First-principles data

Ca-substituted polar orthorhombic Hf₀.₅Zr₀.₅O₂ with Ca on 3.12% of cation sites and 1.56% of the O sites vacant to compensate it, (001) film at +2% biaxial strain, one quasi-random Zr16Hf15CaO63 cell, lowest unconstrained path found for polarization reversal in 32 formula units | HSE06 on r²SCAN+rVV10 geometries | calculated band gap (at the transition state) 5.16 eV
C in place of N at the 180° domain wall on (10-10) in wurtzite AlN, the zigzag inversion boundary IDB*, at +4% biaxial strain across the polar axis, charge -1, one defect per 94 Å² of wall, wall moving held flat | PBEsol on r²SCAN+rVV10 geometries (remark: not checked against measurements; uncorrected for its images' field, which can attract the wall) | barrier for the wall to step through the defect (easier direction) 1.651 eV | barrier for the wall to step through the defect (harder direction) 1.678 eV | highest overall climb for the wall to pass the defect (easier direction) 1.824 eV | highest overall climb for the wall to pass the defect (harder direction) 1.852 eV
YZn₃ (Pnma), r2SCAN structure, axes b < a < c | r²SCAN+SOC | mean Fermi velocity 5.06 ×10⁵ m/s
Cu (111), bare, reaction Ru(EtCp)(NC4H4) → Ru(EtCp)* + NC4H4* (Ru(EtCp)(NC4H4) = (ethylcyclopentadienyl)(pyrrolyl)ruthenium), 0.88 nm² cell | rev-vdW-DF2//r²SCAN+rVV10 (remark: r2SCAN+rVV10 missed its lab check on barriers) | transition-state energy (relative to the separated reactants) 0.06 eV
gas-phase dissociative electron attachment e⁻ + PtMe3(OH) → PtMe3 + OH⁻ | PBE0-D3(BJ)//ωB97X-D3(BJ) (remark: not checked against measurements) | thermochemical threshold energy at 0 K 1.41 eV
dried amorphous SiO₂ substrate with exposed, strained silicon sites and 1.4 × 10¹⁴ free OH groups per cm², O atom (in C5H13AlO; bonded to C and Al, and to Si of the surface) of reacted AlMe2(OiPr) (inserted into a surface Si-O bond), coverage 0.69 per nm² | PBEsol ΔSCF on r²SCAN+rVV10 geometries (remark: its lab check passed, but had no case like this; one small patch, and a learned potential made the glass; the surface is metastable, as it has a lower form; other products may be lower) | core-level O 1s binding energy (from the vacuum level of the adsorbate-free surface, calibrated to one measured line) 539.23 eV | core-level O 1s binding-energy shift (relative to the substrate's own line) 1.06 eV
gas-phase ion-pair formation e⁻ + Ru(cod)(CO)2 → Ru(CO)2⁻ + cod⁺ + e⁻, cod: 1,5-cyclooctadiene | PBE0-D3(BJ)//ωB97X-D3(BJ) (remark: not checked against measurements) | thermochemical threshold energy at 0 K 9.71 eV
I loss from CoI₂⁺ to give CoI⁺ in the gas phase | ωB97M-V//ωB97X-D3(BJ) (remark: not checked against measurements; includes a large, rough spin-orbit shift; a ground state's spin is unsure) | dissociation energy at 0 K 1.44 eV
amorphous Si₃N₄, surface groups: 4.3 NH₂/nm² + 4.3 NH/nm², reaction N-[C4H8O]* + Hf(MeCp)2Me(OMe) → N-Hf(MeCp)2(OMe)* + [C4H8O]Me* (Hf(MeCp)2Me(OMe) = methoxo(methyl)bis(methylcyclopentadienyl)hafnium) at a full inhibitor layer of butanal (bound by butanal → C4H8O*; 0.9 per nm²), 1.16 nm² cell, gas at 10 Pa | transition-state theory on rev-vdW-DF2//r²SCAN+rVV10 (remark: not checked against measurements; a structure isn't fully relaxed; from a constrained structure, not a true saddle; its edge-sharing tetrahedra may be unusually reactive; one patch of a glass that a learned potential made; the final products' energy is unknown; the slab has a lower form; with estimated vibrations) | log10 of the net rate per site in s⁻¹, ignoring competing reactions (150 °C) -45.0 | log10 of the net rate per site in s⁻¹, ignoring competing reactions (250 °C) -37.3 | log10 of the net rate per site in s⁻¹, ignoring competing reactions (350 °C) -32.0
O at the Ir(111)/α-Al₂O₃(0001) coincidence interface with Al-terminated α-Al₂O₃, one solute atom per 0.77 nm², matched at 3:1 surface cells, rotated by 30°, Al2O3 strained by -1.1% and -1.1% | r2SCAN (remark: this method missed its lab check; an idealized interface, with no sites tried inside the Al2O3; the cell's two interfaces act on each other across the thin layer) | Rice-Wang change in the work of separation per solute atom (negative if embrittling) (solute on the Al2O3 fracture surface) 0.76 eV | change in the work of separation per area (solute on the Al2O3 fracture surface) 0.16 J/m²
gas-phase dissociative electron attachment e⁻ + WCp2 → WCp⁻ + Cp | B2GP-PLYP-D3(BJ)//ωB97X-D3(BJ) (remark: not checked against measurements; a ground state's spin is unsure; spin-contaminated) | thermochemical threshold energy at 0 K 5.39 eV
In in place of Al at the 180° domain wall on (11-20) in wurtzite AlN, the armchair inversion boundary, charge 0, one defect per 107 Å² of wall | r²SCAN on r²SCAN+rVV10 geometries (remark: not checked against measurements) | binding energy to the wall (positive if they attract) 0.016 eV | size of its energy difference between the two domains 0.000 eV
the reaction Si(CH3)2* → SiCH3* + CH3* on Ru(0001) | harmonic transition-state theory on r²SCAN+rVV10//rev-vdW-DF2 (remark: the same calculation in rev-vdW-DF2 missed its lab check on barriers) | log10 of the forward rate constant in s⁻¹ (200 °C) 10.9 | log10 of the forward rate constant in s⁻¹ (300 °C) 11.2 | log10 of the forward rate constant in s⁻¹ (400 °C) 11.4 | log10 of the backward rate constant in s⁻¹ (300 °C, per site at unit coverages) 5.3
O vacancy near the Al₂O₃/4H-SiC(0001) interface, 5.3 Å into the amorphous Al2O3 from interface 2, the C face, (000-1), of 4H-SiC against Al2O3, at a site bonded to 3 Al, Fermi level at the VBM of 4H-SiC, against O2 molecules | HISS (remark: one site in one model; not converged with the cell's size; not checked against measurements) | formation energy (charge 0) 6.95 eV
gaseous Sb(SiMe3), name: (trimethylsilyl)antimony | ωB97X-D3(BJ) | zero-point energy 3.050 eV
[Ga(H₂O)₆]³⁺(aq) + HPO₄²⁻(aq) ⇌ [Ga(H₂PO₄)(OH)(H₂O)₄]⁺(aq) + H₂O, ligand, in any protonation state: phosphate | ωB97M-V/SMD//B3LYP-D4 with 12 explicit outer waters plus a DLPNO-CCSD(T) correction found without them (remark: the same calculation in ωB97M-V/SMD missed its lab check; the method's mean absolute error on like measurements is 2.3 log units) | log10 of the binding constant at 25 °C 5.1
Nb₄N₃ (I4/mmm), vacancy-mediated migration of Co, on Nb's site, paired with a vacancy of Nb | RPBE on r²SCAN geometries (remark: the same calculation in r2SCAN missed its lab check; a lower path may be missing) | activation energy of diffusion at a fixed vacancy concentration 2.86 eV
wurtzite GaN with Ca on 8.33% of the cation sites and Ta on 4.17% of the cation sites, stress-free, one quasi-random Ga42Ca4Ta2N48 cell | PBEsol (remark: not checked against measurements) | electromechanical coupling kt² 2.9 %
hybrid organosilica glass (SiCOH) with CH₂ substituted for one in four bridging oxygens (simulation cell Si₃₂C₁₆O₄₈H₃₂), one Ne atom, at one cell's bottleneck, centred 1.85 Å from the nearest atom of the undisturbed glass, closest contact Ne to H 2.07 Å, at the transition state | r²SCAN+rVV10 (remark: the glass is a bond-switching model) | Bader charge of Ne -0.02 e | largest displacement of an atom of the glass 0.33 Å | strain energy of the glass 0.04 eV
reactant complex of the gas-phase abstraction Ru(CH3)Cp(CO)2 + OH → Ru(CH2)Cp(CO)2 + H2O, doublet | PBE0-D3(BJ)//ωB97X-D3(BJ) (remark: not checked against measurements) | enthalpy at 298 K relative to the separated reactants -12.4 kJ/mol
atomic F adsorbed on bare bixbyite In2O3(111), coverage 0.56 per nm² | RPBE-D3//r²SCAN+rVV10 (remark: not checked against measurements) | adsorption energy (negative if bound) -2.61 eV | adsorption energy (against half a free F2 molecule) -1.63 eV
a-Al₂O₃ (7.2 F/nm²), C atom (bonded to 2 H, O and C) of intact adsorbed EtOH, coverage 0.90 per nm² | PBEsol ΔSCF on r²SCAN+rVV10 geometries (remark: its lab check passed, but had no case like this; one small patch, and a learned potential made the glass; the surface is metastable, as it has a lower form) | core-level C 1s binding energy (from the vacuum level of the adsorbate-free surface, calibrated to one measured line) 293.46 eV
bare (110)-oriented tungsten surface, ordered monolayer of the sulfonic acid C12H26O3S (R-SO3H → RSO3* + ½ H2, R = dodecyl), 4.04 molecules per nm², 2 per cell | BEEF-vdW on rev-vdW-DF2 geometries (remark: this kind of calculation missed its lab check; such changes were mostly too negative) | change in work function on coating -3.15 eV
La/Nb co-doped tetragonal ZrO₂ (P42/nmc) with 6.25% La and 6.25% Nb on the cation sites, clamped to the polar phase's (001) plane at 0% biaxial strain, in its own lowest orientation, one quasi-random Zr28La2Nb2O64 cell | r2SCAN (remark: not checked against measurements) | calculated band gap (counting any defect levels) 3.76 eV